At the r2SCAN on HSE06 geometries level, a Be dopant on an Al site next to a Ti dopant on an Al site in wurtzite AlN (charge +1, spin 1/2, about Cs symmetry, nucleus: N with 3 Al at 1.89 Å, with the most spin) shows a CQ(¹⁴N) of 5.50 MHz and a Voronoi spin population of the atom of 0.731 electrons.

According to DD-PBE0 on HSE06 geometries, a C dopant on a B site next to a S dopant on a N site in zinc-blende BN (charge +1, spin 1/2, about C3v symmetry, nucleus: N with 4 B at 1.53 to 1.58 Å, 4.39 Å from the atom with the most spin, mean of 3 alike) (remark: the sign means little, as η is near 1) has a CQ(¹⁴N) of 0.42 MHz.

According to r2SCAN on HSE06 geometries, B on Ga's site next to In on Ga's site in wurtzite GaN (space group P63mc) (charge +1, spin 1/2, about C1 symmetry, nucleus: N with 4 Ga at 1.95 Å, 2.98 Å from the atom with the most spin) has a CQ(¹⁴N) of 0.24 MHz and a Voronoi spin population of the atom of 0.050 electrons.